Calculated properties

Ta [#229], Al solute substituting for Ta at the screw dislocation with Burgers vector 1/2⟨111⟩, b = 1/2⟨111⟩, line direction ⟨111⟩, defect spacing of 8.5 Å along the line
functional: PBEsol
d<sub>NN</sub>(Al) in the bulk: 2.85 angstrom
Löwdin charge of Al in the bulk: -0.57 e

amorphous indium-zinc oxide (1:5 In:Zn), In atom (bonded to 6 O at 2.16 to 2.31 Å), no defects, quench #3
functional: r2SCAN
remark: such values missed their lab check, which had only other elements; a learned potential made the glass
¹¹⁵In C_Q: 170 MHz
electric field gradient asymmetry parameter: 0.72

N/Cl anion-codoped Pca21 ZrO<sub>2</sub>, N on 1.56% and Cl on 1.56% of the anion sublattice, zero stress, Zr<sub>32</sub>O<sub>62</sub>NCl supercell, homogeneous polarization switching via the tetragonal phase
functional: HSE06 on r2SCAN+rVV10 geometries
remark: not checked against measurements
ferroelectric switching energy barrier: 49.9 meV per formula unit

pristine MgO (100) facet, surface Mg atom (bonded to 5 O, and to F of the adsorbate; level with the adsorbate-free surface's top heavy atom; one of 2 alike) beside intact adsorbed BF3, at a coverage of 0.71/nm²
functional: r2SCAN on r2SCAN+rVV10 geometries
Mg Bader charge (ground state): 1.68 e
Bader charge of Mg with the core hole (hole charge included): 2.30 e

INT2 for cleavage of the Ge-O bond of the GeO<sub>2</sub> model cluster Ge(OGeH<sub>3</sub>)<sub>2</sub>(OH)-OGeH<sub>3</sub> by F⁻ in aqueous solution, 3 further explicit waters, etchant at 1 mol/L, associative path; at this point: adduct
functional: ωB97M-V/SMD//B3LYP-D4
Wiberg bond index of the Ge–O bond to the leaving group: 0.72
IAO net charge q(Ge) of the central atom: 1.69 e
q<sub>IAO</sub>(leaving O): -0.96 e
WBI of the newly formed Ge–F bond: 0.48

clean (110) surface of GaAs, reaction PH3(g) → PH2* + H* (dissociative adsorption; PH2 goes to the Ga atom and H to the As atom) at two top atoms that face each other across a trough (bare Ga and bare As), slab model with a 1.35 nm² lateral cell
functional: HSE06-D3(BJ)//r2SCAN+rVV10
remark: r2SCAN+rVV10 missed its lab check on barriers
E<sub>a</sub> (relative to the adsorbed state): 0.69 eV
E<sub>TS</sub> relative to separated reactants: -0.27 eV
barrier for the reverse reaction: 0.15 eV

diamond-cubic Ge [#227], nitrogen–vacancy pair, at the measured lattice, charge -2, spin 1/2, about Cs symmetry, nucleus: Ge with 3 Ge at 2.48 to 2.53 Å, with the most spin, mean of 2 alike
functional: HSE06
remark: probably depends on the cell's size; sensitive to the k-mesh; the isotropic part lacks core polarization
⁷³Ge Fermi contact hyperfine interaction: -193 MHz
⁷³Ge dipolar hyperfine constant T (A∥ = a<sub>iso</sub> + 2T): -6.75 MHz

CH<sub>3</sub>CNCH<sub>3</sub>* dissociation to CH<sub>3</sub>N* + CH<sub>3</sub>C* on NiAl(100)-Al
functional: r2SCAN+rVV10//rev-vdW-DF2
remark: the same calculation in rev-vdW-DF2 missed its lab check
activation energy from the adsorbed reactant: 0.98 eV

HCOOH* → CHOH* + O* on Mo(110) precovered with 1.8 CH<sub>2</sub>CHCHCH<sub>2</sub>/nm², slab area 1.12 × 10⁻¹⁴ cm² per cell
functional: r2SCAN+rVV10//rev-vdW-DF2
remark: the same calculation in rev-vdW-DF2 missed its lab check on clean surfaces' barriers; the layer has a lower arrangement that the search missed; the barrier may be too high, as the path starts above the reactants' lowest state; any barrier to entering the layer is left out
energy of the activated complex relative to the reactant in the gas phase: -1.39 eV

the reaction Co(acac)3* → Co(CH3C(O)CHC(CH2)O)(acac)2* + H* on Co(0001), acac: acetylacetonate
functional: RPBE//rev-vdW-DF2
remark: this method puts whole depositions too far uphill
reaction energy at infinite separation of the adsorbed species: -0.10 eV

amorphous In<sub>2</sub>O<sub>3</sub> (a-In<sub>2</sub>O<sub>3</sub>), O atom (bonded to 3 In; 3.13 Å from the defect) at interstitial H (charge -1; as H on metal; nearest metals In at 1.9 Å, In at 2.0 Å, In at 2.8 Å, In at 3.3 Å and In at 3.6 Å)
functional: HSE06 on r2SCAN geometries
remark: such values missed their lab check; a learned potential made the glass; usually not the lowest form at this charge
electric quadrupole coupling constant C_Q of the O-17 nucleus: 5.33 MHz

fluorinated (110) surface of rutile TiO<sub>2</sub> carrying 5.2 F/nm² in terminal positions and 5.2 F/nm² in bridging positions, etch step *TiF + HF(g) → *TiF-F + H (on 1 O) (HF splitting its H-F bond), periodic surface cell, 1.15 nm² in area
functional: r2SCAN+rVV10
remark: sensitive to the slab's thickness; the surface is metastable, as it has a lower form
Bader charge on the reacting Ti atom in the transition state: 2.38 e
Bader charge on the reacting O atom in the transition state: -1.24 e
Bader charge on the reacting F atom in the transition state: -0.69 e
Bader charge on the reacting H atom in the transition state: 0.68 e

gaseous PbOCl, name: chlorooxolead
functional: binary-encounter-Bethe (BEB) theory on G0W0 levels//ωB97X-D3(BJ)
remark: this method missed its lab check; too low, as an outer core shell is left out
peak total electron-impact ionisation cross-section: 9.22 Å²

zircon-type O<sub>4</sub>SiZr, lanthanum-on-zirconium substitution complexed with an yttrium-on-zirconium substitution, energetically preferred configuration in each charge state
functional: HSE06
remark: the supercell may bias an open shell's anisotropy; not checked against measurements
thermodynamic transition level ε(+1/0) relative to the valence band maximum at a hydrostatic volumetric strain of -1.5%: 0.238 eV
thermodynamic transition level ε(+1/0) relative to the valence band maximum at a hydrostatic volumetric strain of +1.5%: 0.233 eV
(+1/0) charge transition level above the VBM at -2% biaxial strain in the (001) plane: 0.183 eV
CTL (+1/0) from the valence band edge at -1% strain, [100] uniaxial loading, most favourable orientation: 0.255 eV
CTL (+1/0) from the valence band edge at +1% strain, [100] uniaxial loading, most favourable orientation: 0.266 eV

W interstitial in hydrogenated amorphous silicon carbonitride (a-SiCN:H, 39 at.% H), Fermi level in the centre of the gap
functional: r2SCAN
remark: not checked against measurements; the glass is a bond-switching model; no lower charge was tried
energetically favoured charge state: 0.00 e

bare W(110), C atom (bonded to 3 H and Ga, and to W of the surface; one of 2 alike) of intact adsorbed GaMe3, coverage 0.88 per nm²
functional: r2SCAN ΔSCF on r2SCAN+rVV10 geometries
remark: not checked against measurements; at best metastable, as a reacted form is lower
work-function-corrected C 1s BE shift (adsorbate-free surface Φ added) relative to C coordinated to 3 H and one Ga in trimethylgallium (TMG) vapor: -1.31 eV
initial-state part of the C 1s shift (relative to C bonded to 3 H and Ga in gaseous GaMe3, after adding the adsorbate-free surface's work function): 1.58 eV
final-state (screening) part of the C 1s shift (relative to C bonded to 3 H and Ga in gaseous GaMe3, after adding the adsorbate-free surface's work function): -2.89 eV

Al<sub>2</sub>Au [#225], palladium diffusion by exchange with a vacancy, Al-site substitutional–vacancy pair, vacancy also on the Al site
functional: r2SCAN
Bader charge on Pd in the most stable configuration: -0.94 e
magnetic moment of Pd in the lowest-energy state: 0 μB
defect relaxation volume in the ground state: -3.7 Å^3
shortest Pd–Al interatomic distance in the most stable configuration: 2.65 angstrom
shortest Pd–Au interatomic distance in the most stable configuration: 2.92 angstrom

monoclinic HfO<sub>2</sub> [#14], niobium-on-hafnium substitution complexed with interstitial hydrogen, charge -1, spin 1/2, about C1 symmetry, nucleus: Hf with 7 O at 2.07 to 2.26 Å, 3.5 Å from the atom with the most spin
functional: DD-PBE0 on HSE06 geometries
local spin population from Voronoi analysis: 0.003 electrons

a regular Si-N bond near the interface of nitrided SiO2 on the polar faces of 4H-SiC, 0.3 Å into the amorphous SiO2 from interface 1, the Si face, (0001), of 4H-SiC against nitrided SiO2, total charge 0, reaction: among the atoms of Si-N + HCl, a step that breaks Si-C and Cl-H and forms Si-Cl, Si-C and N-H
functional: HSE06
remark: one path at one site in one model; the reactants have a lower arrangement; not checked against measurements
E<sub>IS</sub> relative to neutral site + HCl(g): 2.04 eV

the aqueous oxidation of the Ge-Sn bond of GeH2(OH)-SnH3 (a cluster model of GeSn) by H2O2, 3 further explicit waters, etchant at 1 mol/L, multistep oxidation
functional: r2SCAN-D4/SMD//B3LYP-D4
remark: this method missed its lab check
relative Gibbs energy of the pre-reactive complex (25 °C, separated reactants as zero): 17.2 kJ mol⁻¹
first transition-state Gibbs energy referenced to infinitely separated reactants (germanium–oxygen bond formation and 2 hydrogen transfers, 25 °C): 74.4 kJ mol⁻¹
Gibbs energy of the addition intermediate at 25 °C measured from the isolated reactants: 71.0 kJ mol⁻¹
Gibbs free energy change from the free reactants to the second transition state (Sn–O bond forms as the Ge–Sn and O–O bonds break) at 25 °C: 93.7 kJ mol⁻¹
Gibbs energy ΔG of the post-reactive complex relative to the reactants at infinite separation (25 °C): -344.0 kJ mol⁻¹

gaseous WI6, name: tungsten hexaiodide
functional: binary-encounter-Bethe (BEB) theory on G0W0 levels//ωB97X-D3(BJ)
remark: not checked against measurements
total ionization cross section at an incident electron energy of 70 eV: 40.2 Å²
total ionization cross section at an incident electron energy of 100 eV: 36.4 Å²
total ionization cross section at an incident electron energy of 200 eV: 26.1 Å²
total ionization cross section at an incident electron energy of 500 eV: 14.2 Å²
total ionization cross section at an incident electron energy of 1000 eV: 8.35 Å²

HfO<sub>4</sub>Zr [#7], titanium-on-hafnium substitution complexed with interstitial hydrogen, polar o-phase, (001) planes stacked Hf/Zr/Hf/Zr, q = 0, spin state S = 1/2, local symmetry ~C1
functional: DD-PBE0 on HSE06 geometries
net unpaired spin on all hydrogen atoms combined: 0.01 electrons
net unpaired spin on all hafnium atoms combined: 0.00 electrons
net unpaired spin on all oxygen atoms combined: 0.07 electrons
net unpaired spin on all titanium atoms combined: 0.90 electrons
net unpaired spin on all zirconium atoms combined: 0.01 electrons

4H-CSi [#186], chlorine-on-carbon substitution, 4H, on C(h), q = 0, 2S = 1, n<sub>def</sub> = 1 × 10^20 cm^-3
functional: HSE06 (partly with r2SCAN force constants) + T-matrix and Boltzmann transport
remark: the same calculation in r2SCAN missed its lab check; leaves out scattering by the defect's spin or reorientation; from a small supercell, whose images affect the defect strongly
average rate of phonon scattering by defects at 2 THz from bond-stiffness changes alone: 0.14 ns⁻¹
average rate of phonon scattering by defects at 3 THz from bond-stiffness changes alone: 0.88 ns⁻¹
average rate of phonon scattering by defects at 4 THz from bond-stiffness changes alone: 3.7 ns⁻¹
average rate of phonon scattering by defects at 6 THz from bond-stiffness changes alone: 39 ns⁻¹
average rate of phonon scattering by defects at 8 THz from bond-stiffness changes alone: 150 ns⁻¹
average rate of phonon scattering by defects at 12 THz from bond-stiffness changes alone: 120 ns⁻¹

diamond(111), with one H on each top C atom, after replacing 13.7 H per nm² by F, periodic surface cell, 0.88 nm² in area
functional: r2SCAN+rVV10
remark: from a provisional projection
mean F-C ICOHP for added fluorine bonded to 1 C: -11.98 eV
mean ICOBI per F–C bond, added F with 1 C neighbors: 0.88